Calculated properties

TASK on r2SCAN geometries run on AlAs (F-43m) with 6.25% of the As atoms replaced by Se (1.4×10²¹ cm⁻³), periodic array of neutral dopants, at the undoped r2SCAN lattice, no spin-orbit coupling (remark: not checked against measurements) finished: v_doped/v_undoped (band velocity at the Fermi surface, supercell folding corrected) = 1.03, Bloch character of the unfolded band at the Fermi energy = 96 %, Se contribution to the band at the Fermi level = 4.4 %, site-projected band weight at the Fermi surface (replaced atom, before doping) = 2.4 %
r2SCAN run on Si₃Ge (P-4m2) doped with 1.9×10²⁰ cm⁻³ phosphorus (0.521% of the Si sites), ordered alloy, periodic array of neutral dopants, site beside 4 Si, at the undoped r2SCAN lattice, site symmetry -42m, no spin-orbit coupling (remark: not checked against measurements; another form is close in energy, and other methods may prefer it) finished: v_doped/v_undoped (band velocity at the Fermi surface, supercell folding corrected) = 1, Bloch character of the unfolded band at the Fermi energy = 99 %, P contribution to the band at the Fermi level = 0.8 %, site-projected band weight at the Fermi surface (replaced atom, before doping) = 0.3 %
LAK on r2SCAN geometries run on Zn₂SnO₄ (P₄₁₂₂) with a 6.25% Ge fraction on the Sn sublattice (7.7×10²⁰ cm⁻³), periodic array of neutral dopants, at the undoped r2SCAN lattice, no spin-orbit coupling (remark: not checked against measurements) finished: v_doped/v_undoped (conduction band velocity, supercell folding corrected, at the filling level for one electron per dopant) = 1, Bloch character of the unfolded conduction band at the filling level for one electron per dopant atom = 100 %, Ge character of the conduction band at the Fermi level corresponding to one electron per dopant = 1.2 %, replaced-atom character of the undoped conduction band at the energy corresponding to a filling of one electron per dopant = 1.4 %
r2SCAN run on GaAs (F-43m) with 6.25% of the Ga atoms replaced by Y (1.4×10²¹ cm⁻³), periodic array of neutral dopants, at the undoped r2SCAN lattice, no spin-orbit coupling (remark: not checked against measurements) finished: v_doped/v_undoped (conduction band velocity, supercell folding corrected, at the filling level for one electron per dopant) = 0.92, Bloch character of the unfolded conduction band at the filling level for one electron per dopant atom = 78 %, Y character of the conduction band at the Fermi level corresponding to one electron per dopant = 12 %, replaced-atom character of the undoped conduction band at the energy corresponding to a filling of one electron per dopant = 3.9 %
TASK on r2SCAN geometries run on GaAlAs₂:Mg (P-4m2, 12.5% of Ga sites, [Mg] = 1.4×10²¹ cm⁻³), ordered alloy, periodic array of neutral dopants, at the undoped r2SCAN lattice, no spin-orbit coupling (remark: not checked against measurements) finished: v_doped/v_undoped (band velocity at the Fermi surface, supercell folding corrected) = 0.90, Bloch character of the unfolded band at the Fermi energy = 84 %, Mg contribution to the band at the Fermi level = 1.1 %, site-projected band weight at the Fermi surface (replaced atom, before doping) = 1.8 %
r2SCAN run on AlP (F-43m) with Se replacing 1.56% of the P atoms (3.8×10²⁰ cm⁻³), periodic array of neutral dopants, at the undoped r2SCAN lattice, no spin-orbit coupling (remark: not checked against measurements) finished: v_doped/v_undoped (band velocity at the Fermi surface, supercell folding corrected) = 1.01, Bloch character of the unfolded band at the Fermi energy = 94 %, Se contribution to the band at the Fermi level = 1.7 %, site-projected band weight at the Fermi surface (replaced atom, before doping) = 0.7 %
TASK on r2SCAN geometries run on Zn₂SnO₄ (P₄₁₂₂) with a 3.12% Ce fraction on the Zn sublattice (7.7×10²⁰ cm⁻³), periodic array of neutral dopants, site beside 4 O, at the undoped r2SCAN lattice, no spin-orbit coupling (remark: not checked against measurements; the relaxation didn't fully converge) finished: v_doped/v_undoped (band velocity at the Fermi surface, supercell folding corrected) = 0.98, Bloch character of the unfolded band at the Fermi energy = 95 %, Ce contribution to the band at the Fermi level = 1.3 %, site-projected band weight at the Fermi surface (replaced atom, before doping) = 1.0 %
TASK on r2SCAN+rVV10 geometries run on HfS2 (P-3m1) with As on 1.04% of the S sites (3.1×10²⁰ cm⁻³), bulk layered crystal, periodic array of neutral dopants, at the undoped r2SCAN+rVV10 lattice, no spin-orbit coupling (remark: not checked against measurements) finished: unfolded valence-band group velocity relative to the undoped host at the one-hole-per-dopant Fermi level = 0.92, spectral weight kept by the valence band after unfolding, at the nominal EF for one hole per dopant = 75 %, valence-band weight on As at the depth one hole per dopant would empty the band to = 7.9 %, share of the band on the replaced atom before doping, valence band, at the level that one hole per dopant would reach = 1.0 %
r2SCAN run on InSb (F-43m) with As replacing 3.12% of the Sb atoms (4.5×10²⁰ cm⁻³), periodic array of neutral dopants, at the undoped r2SCAN+rVV10 lattice, no spin-orbit coupling (remark: not checked against measurements) finished: v_doped/v_undoped (conduction band velocity, supercell folding corrected, at the filling level for one electron per dopant) = 0.99, Bloch character of the unfolded conduction band at the filling level for one electron per dopant atom = 98 %, As character of the conduction band at the Fermi level corresponding to one electron per dopant = 2.2 %, replaced-atom character of the undoped conduction band at the energy corresponding to a filling of one electron per dopant = 1.4 %
LAK on r2SCAN geometries run on c-SrTiO₃:Hf (Pm-3m) with Hf_Ti on 6.25% of Ti sites, 1.0×10²¹ cm⁻³, periodic array of neutral dopants, at the undoped r2SCAN lattice, no spin-orbit coupling (remark: not checked against measurements; forms that distort the whole host were lower) finished: v_doped/v_undoped (conduction band velocity, supercell folding corrected, at the filling level for one electron per dopant) = 1, Bloch character of the unfolded conduction band at the filling level for one electron per dopant atom = 79 %, Hf character of the conduction band at the Fermi level corresponding to one electron per dopant = 1.1 %, replaced-atom character of the undoped conduction band at the energy corresponding to a filling of one electron per dopant = 6.1 %
TASK on r2SCAN geometries run on InAlP₂ (P-4m2) doped with magnesium to 3.4×10²⁰ cm⁻³ (3.12% of the indium sites), ordered alloy, periodic array of neutral dopants, at the undoped r2SCAN lattice, no spin-orbit coupling (remark: not checked against measurements) finished: v_doped/v_undoped (band velocity at the Fermi surface, supercell folding corrected) = 0.96, Bloch character of the unfolded band at the Fermi energy = 91 %, Mg contribution to the band at the Fermi level = 0.4 %, site-projected band weight at the Fermi surface (replaced atom, before doping) = 0.5 %
LAK on r2SCAN geometries run on BAs (F-43m) with Si replacing 1.56% of the As atoms (5.7×10²⁰ cm⁻³), periodic array of neutral dopants, at the undoped r2SCAN lattice, no spin-orbit coupling (remark: not checked against measurements) finished: v_doped/v_undoped (band velocity at the Fermi surface, supercell folding corrected) = 0.98, Bloch character of the unfolded band at the Fermi energy = 96 %, Si contribution to the band at the Fermi level = 2.1 %, site-projected band weight at the Fermi surface (replaced atom, before doping) = 0.8 %
LAK on r2SCAN geometries run on Si₃Ge (P-4m2) doped with thallium to 7.5×10²⁰ cm⁻³ (6.25% of the germanium sites), ordered alloy, periodic array of neutral dopants, at the undoped r2SCAN lattice, no spin-orbit coupling (remark: not checked against measurements; the mass is rough, as the band is strongly mixed) finished: v_doped/v_undoped (band velocity at the Fermi surface, supercell folding corrected) = 0.96
LAK on r2SCAN geometries run on hexagonal SiC (4H, P6₃mc) containing 7.6×10²⁰ Cd atoms/cm³ in place of 1.56% of the C atoms, periodic array of neutral dopants, site beside 4 Si (hexagonal), at the undoped r2SCAN lattice, site symmetry 3m, no spin-orbit coupling (remark: not checked against measurements) finished: unfolded valence-band group velocity relative to the undoped host at the one-hole-per-dopant Fermi level = 0.91, spectral weight kept by the valence band after unfolding, at the nominal EF for one hole per dopant = 85 %, valence-band weight on Cd at the depth one hole per dopant would empty the band to = 0.3 %, share of the band on the replaced atom before doping, valence band, at the level that one hole per dopant would reach = 1.2 %
r2SCAN on r2SCAN+rVV10 geometries run on 2H-stacked MoSe₂ (P63/mmc) in which germanium substitutes for 2.08% of the selenium atoms (impurity density 6.7×10²⁰ cm⁻³), bulk layered crystal, periodic array of neutral dopants, at the undoped r2SCAN+rVV10 lattice, no spin-orbit coupling (remark: not checked against measurements) finished: unfolded valence-band group velocity relative to the undoped host at the one-hole-per-dopant Fermi level = 0.79, spectral weight kept by the valence band after unfolding, at the nominal EF for one hole per dopant = 69 %, valence-band weight on Ge at the depth one hole per dopant would empty the band to = 2.3 %, share of the band on the replaced atom before doping, valence band, at the level that one hole per dopant would reach = 0.5 %
r2SCAN run on AlP (F-43m) with S on 6.25% of the P sites (1.5×10²¹ cm⁻³), periodic array of neutral dopants, at the undoped r2SCAN lattice, no spin-orbit coupling (remark: not checked against measurements) finished: v_doped/v_undoped (band velocity at the Fermi surface, supercell folding corrected) = 1.01, Bloch character of the unfolded band at the Fermi energy = 95 %, S contribution to the band at the Fermi level = 4.1 %, site-projected band weight at the Fermi surface (replaced atom, before doping) = 2.7 %
TASK on r2SCAN geometries run on InAlP₂:Mg (P-4m2, 12.5% of In sites, [Mg] = 1.4×10²¹ cm⁻³), ordered alloy, periodic array of neutral dopants, at the undoped r2SCAN lattice, no spin-orbit coupling (remark: not checked against measurements) finished: v_doped/v_undoped (band velocity at the Fermi surface, supercell folding corrected) = 0.91, Bloch character of the unfolded band at the Fermi energy = 90 %, Mg contribution to the band at the Fermi level = 1.0 %, site-projected band weight at the Fermi surface (replaced atom, before doping) = 2.1 %
HSE06 on r2SCAN+rVV10 geometries run on 2H-stacked WSe₂ (P63/mmc) in which osmium substitutes for 4.17% of the tungsten atoms (impurity density 6.7×10²⁰ cm⁻³), bulk layered crystal, periodic array of neutral dopants, at the undoped r2SCAN+rVV10 lattice, site symmetry mm2, no spin-orbit coupling (remark: not checked against measurements) finished: v_doped/v_undoped (conduction band velocity, supercell folding corrected, at the filling level for one electron per dopant) = 1.02, Bloch character of the unfolded conduction band at the filling level for one electron per dopant atom = 74 %, Os character of the conduction band at the Fermi level corresponding to one electron per dopant = 6.1 %, replaced-atom character of the undoped conduction band at the energy corresponding to a filling of one electron per dopant = 3.2 %
TASK on r2SCAN geometries run on wurtzite CdSe (P6₃mc) in which I replaces 6.25% of the Se atoms, a dopant density of 1.1×10²¹ cm⁻³, periodic array of neutral dopants, at the undoped r2SCAN+rVV10 lattice, no spin-orbit coupling (remark: not checked against measurements) finished: v_doped/v_undoped (band velocity at the Fermi surface, supercell folding corrected) = 1, Bloch character of the unfolded band at the Fermi energy = 94 %, I contribution to the band at the Fermi level = 2.1 %, site-projected band weight at the Fermi surface (replaced atom, before doping) = 3.0 %
TASK on r2SCAN geometries run on In₂O₃:Zr (Ia-3, [Zr] = 4.8×10²⁰ cm⁻³, 1.56% of In sites), periodic array of neutral dopants, site beside 6 O, at the undoped r2SCAN lattice, site symmetry 2, no spin-orbit coupling (remark: not checked against measurements; another form is close in energy, and other methods may prefer it) finished: v_doped/v_undoped (band velocity at the Fermi surface, supercell folding corrected) = 0.98, Bloch character of the unfolded band at the Fermi energy = 99 %, Zr contribution to the band at the Fermi level = 0.3 %, site-projected band weight at the Fermi surface (replaced atom, before doping) = 0.9 %